{"compound": "gas-phase dissociation SiBr(NMe2)3 → Si(NMe2)3 + Br", "method": "ωB97M-V//ωB97X-D3(BJ)", "remark": "not checked against measurements", "ΔE_diss(0 K) [eV]": 4.41}
{"compound": "gas-phase InClI fragmenting into InCl and atomic iodine", "method": "PBE0-D3(BJ)//ωB97X-D3(BJ)", "remark": "not checked against measurements", "ΔE_diss(0 K) [eV]": 0.97}
{"compound": "the gas-phase dissociation SiMe3(NCO) → SiMe2(NCO) + CH3", "method": "CCSD(T)//ωB97X-D3(BJ)", "remark": "not checked against measurements", "ΔE_diss(0 K) [eV]": 3.99}
{"compound": "gas-phase dissociation SiMe2(OSiMe3)2 → CH3Si(O)(CH3)OSi(CH3)3 + SiMe3", "system": "parent molecule: octamethyltrisiloxane", "method": "ωB97M-V//ωB97X-D3(BJ)", "remark": "not checked against measurements", "ΔE_diss(0 K) [eV]": 5.97}
{"compound": "gas-phase Si2Br6 fragmenting into SiBr3SiBr2 and atomic bromine", "system": "parent molecule: hexabromodisilane", "method": "B2GP-PLYP-D3(BJ)//ωB97X-D3(BJ)", "remark": "not checked against measurements", "ΔE_diss(0 K) [eV]": 3.74}
{"compound": "gas-phase dissociation AsH2(OEt) → AsH2 + OEt", "method": "B2GP-PLYP-D3(BJ)//ωB97X-D3(BJ)", "remark": "not checked against measurements; a structure keeps a stray imaginary mode", "ΔE_diss(0 K) [eV]": 2.85}
{"compound": "gas-phase dissociation 1-C4H8 → CH3CH2CHCH + H", "system": "parent molecule: 1-butene", "method": "r2SCAN-D4//ωB97X-D3(BJ)", "remark": "not checked against measurements", "ΔE_diss(0 K) [eV]": 4.49}
{"compound": "dissociation of gaseous Rh(OH) into Rh and OH", "method": "CCSD(T)//ωB97X-D3(BJ)", "remark": "not checked against measurements; a ground state's spin is unsure; an atom's spin-orbit lowering may be too small", "ΔE_diss(0 K) [eV]": 3.02}
{"compound": "the gas-phase dissociation W(NtBu)2(NMe2)2 → W(NtBu)2(NMe2) + NMe2", "method": "PBE0-D3(BJ)//ωB97X-D3(BJ)", "remark": "not checked against measurements", "ΔE_diss(0 K) [eV]": 3.62}
{"compound": "gas-phase dissociation TiF4(PMe3) → TiF3(PMe3) + F", "method": "ωB97M-V//ωB97X-D3(BJ)", "remark": "not checked against measurements", "ΔE_diss(0 K) [eV]": 5.18}
{"compound": "gas-phase dissociation Si(CH2tBu)F3 → Si(CH2tBu)F2 + F", "method": "B2GP-PLYP-D3(BJ)//ωB97X-D3(BJ)", "remark": "not checked against measurements", "ΔE_diss(0 K) [eV]": 6.96}
{"compound": "the gas-phase dissociation MoCl(NMe2) → Mo(NMe2) + Cl", "method": "CCSD(T)//ωB97X-D3(BJ)", "remark": "not checked against measurements", "ΔE_diss(0 K) [eV]": 4.64}
{"compound": "gas-phase dissociation ZnMe(OPh) → Zn(OPh) + CH3", "method": "r2SCAN-D4//ωB97X-D3(BJ)", "remark": "not checked against measurements", "ΔE_diss(0 K) [eV]": 3.03}
{"compound": "the gas-phase dissociation SbH2(iPr) → SbH(iPr) + H", "method": "CCSD(T)//ωB97X-D3(BJ)", "remark": "not checked against measurements", "ΔE_diss(0 K) [eV]": 2.79}
{"compound": "the gas-phase dissociation TaCl5(AsH3) → TaCl4(AsH3) + Cl", "method": "B2GP-PLYP-D3(BJ)//ωB97X-D3(BJ)", "remark": "not checked against measurements", "ΔE_diss(0 K) [eV]": 3.78}
{"compound": "the gas-phase dissociation WCl2Br → WClBr + Cl", "method": "ωB97M-V//ωB97X-D3(BJ)", "remark": "not checked against measurements; a ground state's spin is unsure", "ΔE_diss(0 K) [eV]": 4.45}